First-principles data

B3LYP-D4/C-PCM with 12 explicit outer waters predicts that [As(C2O4)(OH)(H2O)]⁰(aq) (seesaw, singlet, ligand bound by 2 carboxyl O; ligand, in any protonation state: oxalate) has a mean arsenic–carboxyl oxygen bond length of 1.960 Å, an As–O(H) bond length (avg.) of 1.784 Å, an average arsenic–water bond length of 2.296 Å, a total number of HBs donated to the outer solvating waters of 3 and a number of hydrogen bonds donated to the solute by outer-shell water molecules of 4.
B3LYP-D4/C-PCM with 12 explicit outer waters gives [AsO2(C2H3O2)(OH)]− in water (tetrahedral, singlet, ligand bound by 1 carboxyl O; ligand, in any protonation state: acetate) (remark: a species may have a lower form) a mean arsenic–carboxyl oxygen bond length of 1.842 Å, an average arsenic–oxo bond length of 1.661 Å, an As–O(H) bond length (avg.) of 1.737 Å, a total number of HBs donated to the outer solvating waters of 1 and a number of hydrogen bonds donated to the solute by outer-shell water molecules of 7.